Simulation summary

Within PBEsol, PbLaZnNbO₆ (R3, no. 146) is found to have a static k value of 42.4.

Within r2SCAN+D4, KCuCl₂ (I4̄2d, no. 122) (-1.5% biaxial strain in the (001) plane) is found to have a static k value of 7.8.